MnSe in P63/mmc, no. 194 | DFT-PBEsol (remark: not the ground state) | magnetic moment per atom 2.0 μB per atom
La3Si2N3O4 in Immm, +1.5% biaxial strain in the (001) plane | MACE-MPA-0 (machine-learned potential) | ΔE vs. the undeformed cell 4.753 meV/atom | mean biaxial stress (tension positive) 4.036 GPa